Computed values

crystal  space group  case  functional  remark  result  measured
trigonal CuCdZn2O4  P3m1  F replacing O (FO) (next to 3 Cd and 1 Cu), 25% F doping  r²SCAN  -  N(E) within ~0.4 eV of E_F 0.231 states/eV per atom; total spin magnetic moment of the cell 0.000 Bohr magnetons; maximum local spin moment 0.000 Bohr magnetons  -
Ra2LaOsO6  Fm-3m  (110) surface, 12.2 Å film  PBEsol  not the ground state; doubtful  surface energy γ 1.1 J m⁻²  -
orthorhombic TiRuSi(010) surface  Pnma  5.9 Å thin film  PBEsol  -  WF 4.6 eV  -
monoclinic CoNi3Cu10  C2  -  EAM (force field)  -  incompressibility 130 GPa  -
tetragonal Cs5AuBr4(100) surface  I4/mmm  10.2 Å thin film  PBEsol  -  CBM depth below vacuum 1.7 eV  -
triclinic Ga6Al2N3As5  P1  C replacing N (CN) (site 2 of 3), substituted fraction x = 1/6  SevenNet-0 (machine-learned potential)  -  substitution energy E_sub 1.7 eV  -
WMo2CrN4  P-6m2  -  r2SCAN+SOC  -  N(E) within ~0.4 eV of E_F 0.521 states/eV per atom  -
tetragonal MnBeSe2  P-4m2  -  WC  -  maximum local spin moment 4.230 Bohr magnetons  -
CuO  P42/mmc  -  optB86b-vdW  -  N(E) within ~0.4 eV of E_F 0.575 states/eV per atom  -
hexagonal Sc3PtGa2Al3(10-10) surface  P-62m  5.8 Å thin film  v2-sregTM  -  N(E) within ~0.2 eV of E_F 1.155 states/eV per atom  -
Ni2Si  P4/nmm  (100) surface, 11.9 Å film  PBEsol  -  computed energy gap 0.0 eV  bulk Ni2Si (Pnma): band gap = 0 eV (metallic, no gap)
WReS3Se  -  two-dimensional structure  HSE06  doubtful  WF 4.6 eV  -
Ca2W2N5  C2/m  (001) surface, 22.8 Å film  optB88-vdW  -  WF 3.2 eV  -
rhombohedral Ti3Ni4  R-3  Hf replacing Ni (HfNi) (14-fold site), substituted fraction x = 1/16  r²SCAN  -  N(E) within ~0.4 eV of E_F 0.977 states/eV per atom  -
orthorhombic Cr16Si2Al9  Imm2  middle pair  HSE06  doubtful: it includes the strain energy of another functional's geometry  pair association energy (negative favors association) -0.174 eV  -
orthorhombic NbRh(001) surface  Pmma  14.4 Å thin film  r²SCAN  -  WF 4.4 eV  -